Calculated properties

With rev-vdW-DF2, we obtain for the band of the wag of SiH2 bonded to C and Ge (mixed with the rock of CH3 bonded to Si; one mode per cell) at the reacting site after the step SiH3CH3(g) → SiH2CH3* + H* (at the two atoms of one dimer (bare Si and bare Ge)) on clean Si(001)-(2×1) surface (cell covering 2.4 square nanometres) (remark: the product may have lower forms) an ω_harm of 647 1/cm.